Formula, Case, Theory, Remark, Quadrupole coupling C_Q of ¹⁷O [MHz]
low-density a-InGaZnO₄ (ρ = 5.24 g/cm³), "O atom (bonded to 3 In and 1 Ga; 2.86 Å from the defect) at an O vacancy holding two H (charge 0; as two H on metals; the missing O was bonded to 2 Ga and 1 Zn; nearest metals Ga at 1.9 Å, Zn at 2.1 Å, Ga at 2.2 Å, In at 3.4 Å and Ga at 3.7 Å)", HSE06 on r2SCAN geometries, such values missed their lab check; a learned potential made the glass, 2.64